First-principles data

Crystal, Space group, Case, Method, Remark, Result, observed
Ga₂AlAs₂Sb, "Imm2, #44", -, HSE06@PBE, -, calculated minimum vertical band gap 0.870 eV, -
M'-YTaO₄ (010), "P2/c, #13", 5.4 Å thick layer, DFT-PBEsol, -, CBM depth below vacuum 3.01 eV, -
zinc-blende CdSe, F-43m, "(110) surface, 4.3 Å film", RPBE, doubtful: it includes the strain energy of another functional's geometry, surface formation energy 0.11 J/m2, -
sodalite-type MgO, -, "neutral vacancy on the oxygen sublattice (V_O), 24-site supercell", DFT-PBE, -, "avg. 1NN radial relaxation around the defect (+ outward, − inward) 0.015 Å; greatest distance moved by any host atom 0.053 Å", -
SnBiSbTe4, R3m, -, optB88-vdW, -, bulk modulus 31 GPa, -
SrAgAs (112̄0), "P6₃/mmc, #194", 6.7 Å thick layer, DFT-r2SCAN, -, ionization energy 4.06 eV, -
RbNiCl3, P63/mmc, -, MACE-MPA-0+D3(BJ) (machine-learned potential), not the ground state, bulk modulus 22 GPa, -
HfSn3S8, C2/m, "sheet, 1 layer", PBE+D3(BJ), -, CBM depth below vacuum 5.78 eV, -
WMo3N2, Imm2, "(100) surface, 6.3 Å film", r²SCAN+rVV10, doubtful, density of electronic states g(E) within roughly 0.2 eV on either side of the Fermi level 0.620 states/eV per atom, -
NaHFCl (112̄0), "R3m, #160", 4.1 Å thick layer, PET-MAD-S 1.6+D3(BJ) (machine-learned potential), -, surface formation energy 0.18 J/m2, -
VTaNbC₃, "P3m1, #156", "neutral native carbon interstitial (Cᵢ), vs. pure elements, 24 atoms/cell", PET-OMAD-S (machine-learned potential), -, ΔEf 3.17 eV, -
In₃Ga₃P₃Sb₂As, "Cm, #8", -, DFT-PBEsol, -, ρ_calc 5.168 g/cc; average distance from each atom to its closest neighbor 2.482 Å; lattice constant a 21.64 Å; unit cell dimension b 4.156 Å; lattice constant c 6.895 Å; β (conventional cell) 90.00 °, -
cassiterite (SnO₂), -, "(100) surface, 12.1 Å thick layer", PBE+D3(BJ), -, calculated bandgap energy 1.11 eV, SnO2 (P42/mnm): band gap 3.5 eV (n-type electrode)
HfSnO4, Cmmm, -, PBE0@PBE, -, calculated widest DOS gap near the Fermi level EF 4.652 eV; calculated highest occupied to lowest unoccupied eigenvalue gap 4.652 eV, -
La₃Ag₄Sn₄, "C2/m, #12", "lanthanum-site barium (Ba_La) (6-fold site), site fraction 1/9", DFT-PBEsol, -, substitutional energy 0.74 eV, -
In₂PAs (112̄0), "P3m1, #156", 4.3 Å thick layer, DFT-PBE, -, calculated bandgap energy 1.91 eV, -
NiPtAg₆Cu₈, "Pm, #6", -, DFT-PBEsol, -, enthalpy of formation 0.08 eV per atom, -
LaB₆, "Pm3̄m, #221", -, PET-MAD-S 1.6 (machine-learned potential), -, enthalpy of formation -0.61 eV per atom, "formation enthalpy -400.4 kJ/mol (298 K, solution calorimetry in Pt)"
akdalaite (HAl₅O₈), -, "aluminum-site silicon (Si_Al) (site 1 of 3), site fraction 1/10", DFT-r2SCAN, doubtful, maximum site-projected spin moment 0.161 μB, -
FeMoPSb, Pm, -, MACE-MPA-0 (machine-learned potential), -, Hill shear modulus 73.64 GPa; Young's modulus E in the Hill approximation 186.5 GPa, -
Pt₂CuZn, "Fm3̄m, #225", -, DFT-PBEsol, -, enthalpy of formation -0.36 eV per atom, -
CuAu₇, "Fm3̄m, #225", -, DFT (LDA), -, enthalpy of formation 0.00 eV per atom, -
Ni, Fm-3m, "(111) surface, 10.0 Å film", DFT-PBEsol, doubtful, magnetization M 0.64 μ_B/atom, -
Ba2ZrTiO6, P4mm, "F substituting for O (next to 2 Zr), 1 in 24", SevenNet-0 (machine-learned potential), -, substitutional energy -0.30 eV, -